Calculations on a CaPt3P(101) slab [P4/nmm] (sites: 1) with RPA, on RPBE's structures yield an E_ads(S) from the RPA of -2.21 eV.
Calculations on a face-centered cubic platinum(111) slab (sites: 1) with RPA, on RPBE's structures yield an E_ads(S) from the RPA of -1.91 eV.
With RPA, on RPBE's structures, we obtain for an Au3InSb2(100) slab [Cmcm] (sites: 1) (remark: relaxed again to a volume 8% larger than its try's) an E_ads(S) from the RPA of 0.04 eV.